formula	symmetry	method	result
La3SnO	Pm-3m	DFT-r2SCAN	minimum over directions of the r2SCAN phonon-limited resistivity ρ at room temperature 43.35 μΩ cm; r2SCAN electrical resistivity anisotropy ratio (max/min) 1; electrical resistivity due to phonon scattering at 77 K, calculated with Ziman's formula and the r2SCAN functional 8.62 μΩ cm; r2SCAN relative temperature coefficient of the electron-phonon resistivity, d(ln ρ)/dT, at room temperature 0.35 % per K; Drude momentum relaxation time at room temperature calculated with r²SCAN 5.0 fs; plasma energy ħω_p (r2SCAN) 4.73 eV
MgN2Ta	P63/mmc	DFT-r2SCAN	average volume per atom 10 A^3/atom